Ba1 Mo1 Ni1 O6 Sr1 (space group No. 216)
functional: PBEsol+U
magnetization M: 0.20 μ_B/atom

Cr2 Mn1 O8 W1 (space group No. 65), neutral vacant oxygen site (Va_O) (next to 2 Cr and 1 Mn), 24-atom supercell, referenced to the pure elements
functional: GGA-PBEsol
remark: not the ground state
E_f: 4.02 eV

(110)-oriented Al3 Co2 Pt1 surface (space group No. 123), 7.9 Å thick film
functional: GGA-PBEsol
surface energy σ: 2.20 J m-2

Ag3BiTe4 (space group Pmn21), (010) surface, 15.5 Å film
functional: HSE
theoretical bandgap: 0.00 eV